Simulation summary

[rev-vdW-DF2] transition-state structure for C diffusing into ScSi(010) (Sc termination), axes c < a < b, 1.7 C atoms/nm², between its most stable site up to 2.15 Å deep and that 2.15 to 4.3 Å deep: height h of C above the top atoms of the bare surface = -2.18 Å, nearest-neighbor C–Si distance = 1.84 Å, nearest-neighbor C–Sc distance = 2.16 Å, QTAIM charge of C = -2.23 e